Calculated properties

## RbCrTeO6 (P312)
vdW-DF2 results
net magnetization: 0.1 μ_B/atom

## O3-lithium chromium oxide, +0.8% [0001] uniaxial strain
PBEsol results
remark: not the ground state
net magnetization: 0.8 μ_B/atom

## GeTiSe3 (R-3, No. 148), under an applied pressure of 3 GPa
HSE06+D3(BJ) results
remark: doubtful: a missing or small moment may come from starting with too little spin, or none
net magnetization: 0.0 μ_B/atom

## Fe2AsI (R3m, No. 160), under an applied pressure of 1.5 GPa
r2SCAN+rVV10 results
net magnetization: 1.3 μ_B/atom